Computed values

Formula, Symmetry, Theory, G [GPa], Young's modulus (Y) [GPa]
Ca3PbFe12Ti16O48, R3, r²SCAN+U, 104, 266
Ti₂CuSi₄, #63, r²SCAN, 109, 260